Computed values

compound, space group, functional, lowest Γ-point phonon frequency excluding acoustic modes (imaginary reported as negative) [cm^-1]
MoSeTe, P-3m1, r2SCAN+rVV10, 18.72